- Ca6Bi3Br2Cl (P31m): PET-OMAD-S (machine-learned potential) lowest zone-center optical phonon frequency (negative if imaginary) 35.29 cm⁻¹
- BaAl2HfO6 (P4/mmm), at 6 GPa: DFT (PBE) lowest zone-center optical phonon frequency (negative if imaginary) -216.7 cm⁻¹
- Al2InN3 (P63mc): DFT (r2SCAN) lowest zone-center optical phonon frequency (negative if imaginary) 61.25 cm⁻¹, ε∞ (isotropic average) 5.112, mean long-wavelength refractive index 2.261
- LuLaO3 (P21/m): DFT (PBEsol) lowest zone-center optical phonon frequency (negative if imaginary) 79.71 cm⁻¹, ε∞ (isotropic average) 4.605, mean long-wavelength refractive index 2.146
- SnCs2GeCl6 (P4/m): MACE-MPA-0 (machine-learned potential) lowest zone-center optical phonon frequency (negative if imaginary) -163.3 cm⁻¹
- GeSSe, sheet, in-plane εxx = εyy = +2%: DFT (r2SCAN) lowest zone-center optical phonon frequency (negative if imaginary) 138.3 cm⁻¹
- Al2NP (R3m), biaxially strained by +2% in the (0001) plane, cell otherwise fixed: PET-OMat-S+D3(BJ) (machine-learned potential) lowest zone-center optical phonon frequency (negative if imaginary) 150.6 cm⁻¹
- Sn2KAsBr2 (P-6m2): rev-vdW-DF2 lowest zone-center optical phonon frequency (negative if imaginary) 46.58 cm⁻¹